{"compound": "hydrogen-free a-SiOC containing 9 at.% carbon (Si42C10O64 cell)", "system": "reaction Si-C + HBr → Si-Br + H-C of one molecule with one Si-C bond, Si–C 1.85 Å, one bond taken as typical, target Si linked to 3 O and 1 C, outgoing C linked to 4 Si at 106°/114°/122° to the bond", "method": "r2SCAN on r2SCAN+rVV10 geometries", "remark": "not checked against measurements; the glass is a bond-switching model", "energy of the pre-reaction complex relative to the gas-phase molecule and the bare glass [eV]": -0.15}
{"compound": "amorphous ZrSiO4", "system": "reaction Zr-O + NH3 → Zr-NH2 + H-O of one molecule with one Zr-O bond, at one 1.98 Å bond picked for a low transition state, with the attacked Zr bonded to 6 O, and the leaving O to 2 Zr at an angle of 103° to the bond", "method": "r2SCAN on r2SCAN+rVV10 geometries", "remark": "not checked against measurements; a learned potential made the glass; other bonds change too; the search is unsure in glasses with a metal", "energy of the pre-reaction complex relative to the gas-phase molecule and the bare glass [eV]": -0.95}
{"compound": "a-GeSe", "system": "reaction Ge-Se + CH3OH → Ge-OCH3 + H-Se of one molecule with one Ge-Se bond, one typical 2.42 Å bond, attacked Ge coordination: 3 Se + 1 Ge, leaving Se coordination: 2 Ge, angle at leaving Se: 93°", "method": "PBE0-D3(BJ) on r2SCAN+rVV10 geometries", "remark": "not checked against measurements; a learned potential made the glass", "energy of the pre-reaction complex relative to the gas-phase molecule and the bare glass [eV]": 1.03}
{"compound": "a-Hf2Si2O5N2", "system": "reaction Si-O + HCl → Si-Cl + H-O of one molecule with one Si-O bond, at one 1.6 Å bond picked for a low transition state and for a low product, with the attacked Si bonded to 3 O and 1 N, and the leaving O to 1 Si and 1 Hf at an angle of 137° to the bond", "method": "r2SCAN on r2SCAN+rVV10 geometries", "remark": "not checked against measurements; a learned potential made the glass; the search is unsure in glasses with a metal", "energy of the pre-reaction complex relative to the gas-phase molecule and the bare glass [eV]": 0.50}
{"compound": "a-CaMgSi2O6", "system": "reaction Mg-O + NH3 → Mg-NH2 + H-O of one molecule with one Mg-O bond, d(Mg–O) = 1.97 Å, bond selected for a low-lying product, attacked Mg 4-fold coordinated by O, leaving O bonded to 1 Si and 2 Mg, angles 112°, 125° to the bond", "method": "PBE0-D3(BJ) on r2SCAN+rVV10 geometries", "remark": "not checked against measurements; a learned potential made the glass; other bonds change too; the search is unsure in glasses with a metal", "energy of the pre-reaction complex relative to the gas-phase molecule and the bare glass [eV]": -0.51}
{"compound": "amorphous Si30B8O72 (borosilicate glass, 4 B : 15 Si)", "system": "reaction Si-O + HCl → Si-Cl + H-O of one molecule with one Si-O bond, one site selected for a low-lying product, d(Si–O) = 1.63 Å, ∠Si–O–B = 137°, attacked Si with 4 O neighbors, leaving O with 1 B and 1 Si", "method": "rev-vdW-DF2 on r2SCAN+rVV10 geometries", "remark": "not checked against measurements; the glass is a bond-switching model", "energy of the pre-reaction complex relative to the gas-phase molecule and the bare glass [eV]": 0.70}
{"compound": "a-Y2O3", "system": "reaction Y-O + NH3 → Y-NH2 + H-O of one molecule with one Y-O bond, at one 2.33 Å Y–O bond chosen for a low-energy product, with the attacked Y bonded to 7 O and the leaving O bonded to 4 Y at 103°, 132° and 139° to the bond", "method": "PBE0-D3(BJ) on r2SCAN+rVV10 geometries", "remark": "not checked against measurements; a learned potential made the glass; other bonds change too; the search is unsure in glasses with a metal; includes a lasting rearrangement of the glass", "energy of the pre-reaction complex relative to the gas-phase molecule and the bare glass [eV]": 0.06}
{"compound": "amorphous Si40O40N18C10H14 cell representing SiOCN with 11 at.% H", "system": "reaction Si-N + HBr → Si-Br + H-N of one molecule with one Si-N bond, one reaction site chosen for its low-lying saddle point, scissile bond 1.69 Å, target Si with a first shell of 2 O and 2 N, leaving N with 1 H and 2 Si at 117° and 135° to the scissile bond", "method": "r2SCAN+rVV10", "remark": "not checked against measurements; the glass is a bond-switching model", "energy of the pre-reaction complex relative to the gas-phase molecule and the bare glass [eV]": -0.47}